Simulation summary

(110) tetragonal NbVFe2 surface in P4/mmm, 3.9 Å thick film
functional: LDA
remark: doubtful: it includes the strain energy of another functional's geometry
surface energy: 3.1 J/m²

(11-20) rhombohedral Ga2Al3As2Sb3 surface in R3m, 8.4 Å thick film
functional: HSE12s
electron affinity: 3.9 eV